Task: estimate the DD-RSH-CAM result for Ru_Pb in clausthalite (PbSe).
Answer: nearest-neighbor Ru-Se distance (charge state +1) 2.54 angstrom, distance of the Ru atom from the lattice site, charge +1 0.06 angstrom, nearest-neighbor Ru-Se distance (charge state 0) 2.55 angstrom and distance of the Ru atom from the lattice site, charge 0 0.04 angstrom